First-principles data

According to DFT (r2SCAN), Na3Cr2PuS6 (space group C2/m) has a minimum chromium–sulfur bond distance d_min of 2.47 Å, a minimum sodium–sulfur bond distance d_min of 2.72 Å and a minimum plutonium–sulfur bond distance d_min of 2.73 Å. At the DFT (r2SCAN) level, FeNi2Zn (space group I4/mmm) shows a minimum iron–nickel bond distance d_min of 2.49 Å and a minimum nickel–zinc bond distance d_min of 2.49 Å. According to r²SCAN+rVV10, HgGeAsBr (space group P3m1) has a minimum germanium–arsenic bond distance d_min of 2.46 Å, a minimum mercury–germanium bond distance d_min of 2.51 Å and a minimum mercury–bromine bond distance d_min of 2.82 Å. At the DFT (r2SCAN) level, Gd3NiPdAgIn3 (space group P-6) shows a minimum nickel–indium bond distance d_min of 2.70 Å, a minimum silver–indium bond distance d_min of 2.95 Å, a minimum palladium–indium bond distance d_min of 2.97 Å and a minimum gadolinium–palladium bond distance d_min of 2.98 Å. At the DFT (r2SCAN) level, CaIr2Ga2 (space group I4/mmm) shows a minimum iridium–gallium bond distance d_min of 2.45 Å and a minimum calcium–gallium bond distance d_min of 3.28 Å. According to DFT (r2SCAN), BaInSn (space group P-6m2) has a minimum indium–tin bond distance d_min of 2.82 Å and a minimum barium–indium bond distance d_min of 3.82 Å. At the r²SCAN+U level, Na2Co2MnO6 (space group C2/m) shows a minimum manganese–oxygen bond distance d_min of 1.90 Å, a minimum cobalt–oxygen bond distance d_min of 1.91 Å and a minimum sodium–oxygen bond distance d_min of 2.34 Å. According to DFT (r2SCAN), RbMgAlS3 (space group Cmcm) has a minimum aluminum–sulfur bond distance d_min of 2.20 Å, a minimum magnesium–sulfur bond distance d_min of 2.60 Å and a minimum rubidium–sulfur bond distance d_min of 3.37 Å. At the DFT (r2SCAN) level, Y3Pd3Zn8 (space group Immm) shows a closest Zn–Zn contact distance of 2.53 Å, a minimum palladium–zinc bond distance d_min of 2.60 Å and a minimum yttrium–zinc bond distance d_min of 2.98 Å. According to DFT (r2SCAN), LaYPt2 (space group Amm2) has a minimum lanthanum–platinum bond distance d_min of 2.93 Å, a closest Pt–Pt contact distance of 2.97 Å and a minimum yttrium–platinum bond distance d_min of 3.00 Å. At the DFT (r2SCAN) level, AgIn5Ga (space group C2/c) shows a minimum silver–indium bond distance d_min of 2.85 Å and a minimum indium–gallium bond distance d_min of 2.85 Å. According to DFT (r2SCAN), RaAl2Sn2 (space group I4/mmm) has a minimum aluminum–tin bond distance d_min of 2.80 Å and a minimum radium–tin bond distance d_min of 3.76 Å. At the r²SCAN+rVV10 level, C40H16Br2N8O2 (space group C2) shows a minimum hydrogen–oxygen bond distance d_min of 0.98 Å, a minimum carbon–hydrogen bond distance d_min of 1.08 Å, a minimum carbon–nitrogen bond distance d_min of 1.15 Å, a minimum carbon–oxygen bond distance d_min of 1.35 Å, a closest C–C contact distance of 1.37 Å and a minimum carbon–bromine bond distance d_min of 1.90 Å. At the DFT (r2SCAN) level, LuHPo (space group P-6m2) shows a minimum lutetium–hydrogen bond distance d_min of 2.30 Å and a minimum lutetium–polonium bond distance d_min of 3.14 Å. At the DFT (r2SCAN) level, Ca5Pt4 (space group C2/m) shows a closest Pt–Pt contact distance of 2.65 Å and a minimum calcium–platinum bond distance d_min of 2.83 Å. According to r²SCAN+rVV10, Tl3BrF2 (space group P21/m) has a minimum thallium–fluorine bond distance d_min of 2.43 Å and a minimum thallium–bromine bond distance d_min of 3.13 Å. According to r²SCAN+rVV10, Cs2Li2CeSe4 (space group C2/m) has a minimum lithium–selenium bond distance d_min of 2.54 Å, a minimum cerium–selenium bond distance d_min of 2.84 Å and a minimum cesium–selenium bond distance d_min of 3.64 Å. According to DFT (r2SCAN), Ta3FeRu2 (space group Cmmm) has a minimum tantalum–iron bond distance d_min of 2.67 Å and a minimum tantalum–ruthenium bond distance d_min of 2.70 Å. According to r²SCAN+U+rVV10, NaLiFe2Cl8 (space group I-4m2) has a minimum iron–chlorine bond distance d_min of 2.20 Å, a minimum lithium–chlorine bond distance d_min of 2.68 Å and a minimum sodium–chlorine bond distance d_min of 2.72 Å. According to DFT (r2SCAN), LaY3In4 (space group Pmma) has a minimum yttrium–indium bond distance d_min of 3.24 Å and a minimum lanthanum–indium bond distance d_min of 3.36 Å. According to DFT (r2SCAN), KAuO2 (space group Cmcm) has a minimum gold–oxygen bond distance d_min of 2.01 Å and a minimum potassium–oxygen bond distance d_min of 2.67 Å. According to DFT (r2SCAN), La6PdGa2 (space group P-62m) has a minimum lanthanum–palladium bond distance d_min of 3.09 Å and a minimum lanthanum–gallium bond distance d_min of 3.12 Å. According to DFT (r2SCAN), Y4InSi (space group P2_1/m) has a minimum yttrium–silicon bond distance d_min of 2.86 Å and a minimum yttrium–indium bond distance d_min of 3.10 Å. At the DFT (r2SCAN) level, SrZrP2 (space group R-3m) shows a minimum zirconium–phosphorus bond distance d_min of 2.70 Å and a minimum strontium–phosphorus bond distance d_min of 3.02 Å. According to DFT (r2SCAN), LaAg3Zn (space group I4mm) has a minimum silver–zinc bond distance d_min of 2.59 Å and a minimum lanthanum–silver bond distance d_min of 3.27 Å. At the DFT (r2SCAN) level, Os2B3 (space group P6_3/mmc) shows a closest B–B contact distance of 1.87 Å and a minimum osmium–boron bond distance d_min of 2.20 Å. At the DFT (r2SCAN) level, Sc6BiSb3As2 (space group C2/m) shows a minimum scandium–arsenic bond distance d_min of 2.75 Å, a minimum scandium–antimony bond distance d_min of 2.86 Å and a minimum scandium–bismuth bond distance d_min of 2.92 Å. At the DFT (r2SCAN) level, Y2MgGa (space group P4/mmm) shows a minimum yttrium–gallium bond distance d_min of 3.11 Å and a minimum yttrium–magnesium bond distance d_min of 3.27 Å. At the r²SCAN+U level, AgMn3(H2AsO4)(AsO4)2 (space group C2/c) shows a minimum hydrogen–oxygen bond distance d_min of 1.08 Å, a minimum arsenic–oxygen bond distance d_min of 1.67 Å, a minimum manganese–oxygen bond distance d_min of 2.11 Å and a minimum silver–oxygen bond distance d_min of 2.39 Å. According to r²SCAN+rVV10, C12H22Er2O23 (space group P1) has a minimum hydrogen–oxygen bond distance d_min of 0.97 Å, a minimum hydrogen–carbon bond distance d_min of 1.09 Å, a minimum carbon–oxygen bond distance d_min of 1.24 Å and a minimum erbium–oxygen bond distance d_min of 2.27 Å. At the r²SCAN+rVV10 level, Ni2Al2Se5 (space group P-3m1) shows a minimum aluminum–selenium bond distance d_min of 2.31 Å and a minimum nickel–selenium bond distance d_min of 2.47 Å. According to r²SCAN+U, YVF5 (space group C2/c) has a minimum vanadium–fluorine bond distance d_min of 2.04 Å and a minimum yttrium–fluorine bond distance d_min of 2.12 Å.